First-principles data

Formula & Symmetry & Case & Functional & Remark & Result \\
\hline
silicon(IV) oxide & P1 & (001) plane strained biaxially by +2% & PBEsol & - & total energy per atom referenced to zero strain 3.658 meV/atom; mean in-plane stress σ$_{∥}$ (positive = tensile) 1.974 GPa \\
cobalt monoaluminide & R$\bar{3}$m & (0001) plane strained biaxially by -2% & MACE-MPA-0 (machine-learned potential) & - & total energy per atom referenced to zero strain 10.00 meV/atom; mean in-plane stress σ$_{∥}$ (positive = tensile) -6.987 GPa \\
AgCu & P3m1 & (11$\bar{2}$0) plane strained biaxially by -1.5% & LDA & doubtful & total energy per atom referenced to zero strain 3.211 meV/atom \\
Sr2Ga3Al5 & P2 & -3.6% uniaxial strain along [001] & PET-MAD-S 1.6 (machine-learned potential) & - & total energy per atom referenced to zero strain 8.693 meV/atom; uniaxial stress (tension positive) -3.713 GPa \\
ZB gallium monoarsenide & - & [111] axis strained uniaxially by +1% & vdW-DF-cx & - & total energy per atom referenced to zero strain 0.913 meV/atom; uniaxial stress (tension positive) 1.260 GPa \\
CsAlSeTe & Fmmm & under uniaxial strain of +3% in the [010] direction, other dimensions fixed & PBE & - & total energy per atom referenced to zero strain 1.896 meV/atom; uniaxial stress (tension positive) 0.569 GPa \\
ordered ZnS$_{0.875}$Se$_{0.125}$ & P3m1 & (0001) plane strained biaxially by +0.75% & MACE-MPA-0 (machine-learned potential) & - & total energy per atom referenced to zero strain 1.019 meV/atom; mean in-plane stress σ$_{∥}$ (positive = tensile) 1.042 GPa \\
Cu$_{4}$Zn$_{4}$AsP$_{3}$ & P$\bar{4}$3m & (001) biaxial strain, ε$_{∥}$ = +3%, ε$_{⊥}$ = 0 & LDA & doubtful & total energy per atom referenced to zero strain 17.61 meV/atom \\
M'-yttrium orthotantalate & - & [001] axis strained uniaxially by -1% & PBEsol & - & total energy per atom referenced to zero strain 1.003 meV/atom; uniaxial stress (tension positive) -2.393 GPa \\
PdNi & R$\bar{3}$m & (0001) plane strained biaxially by +0.75% & CHGNet 0.3.0 (machine-learned potential) & - & total energy per atom referenced to zero strain 1.322 meV/atom; mean in-plane stress σ$_{∥}$ (positive = tensile) 2.109 GPa \\
β′-TaRu & - & (110) plane strained biaxially by +1% & PET-OMAD-S (machine-learned potential) & - & total energy per atom referenced to zero strain 2.736 meV/atom; mean in-plane stress σ$_{∥}$ (positive = tensile) 2.705 GPa \\
WSTe & Pm & (001) plane strained biaxially by +1% & rev-vdW-DF2 & - & total energy per atom referenced to zero strain 2.607 meV/atom; mean in-plane stress σ$_{∥}$ (positive = tensile) 1.958 GPa \\